[DFT-HSE06] vacant O site in amorphous In–Mg oxide (In:Mg = 5:1), mean of 9 O sites, each with 3 In + 1 Mg nearest neighbours (remark: a learned potential made the glass; not checked against measurements): lowest single-hop vacancy migration barrier, charge +2 = 0.65 eV
[HISS] O vacancy with one H inside, in amorphous InSiO (cation ratio In:Si = 5:1), site mean (remark: a learned potential made the glass; not checked against measurements; in r2SCAN it would probably ionise first at some sites): minimum barrier for a single hop converting M–H to hydroxyl, q = +1 = 1.41 eV, lowest elementary-step migration energy of metal-bound H to another metal, charge +1 = 1.46 eV
[DFT-HSE06] interstitial H in amorphous InGaZnO4, mean over 8 sites with 1 In + 1 Ga around the hydroxyl's O (remark: a learned potential made the glass; not checked against measurements): minimum one-hop energy barrier, proton to another O atom, q = +1 = 0.61 eV
[DFT-HSE06] interstitial H in amorphous SnO2, mean over sites (remark: a learned potential made the glass; not checked against measurements): minimum one-hop energy barrier, proton to another O atom, q = +1 = 0.61 eV
[DFT-HSE06] interstitial H in amorphous In-Ge oxide (In:Ge = 5:1), mean over 3 sites with 1 In around the site (remark: a learned potential made the glass; not checked against measurements; in r2SCAN it would probably ionise first at some sites): lowest elementary-step migration energy of metal-bound H to another metal, charge -1 = 0.88 eV